{"formula": "Mg2ZnO3", "sg": "C2/m", "case": "-1% biaxial strain in the (010) plane", "xc": "PBE", "m_e* [m_0]": 0.29}
{"formula": "Co6 Mo1 Ti1", "sg": "No. 187", "xc": "EAM (force field)", "cell volume per atom [Å3/atom]": 12.4}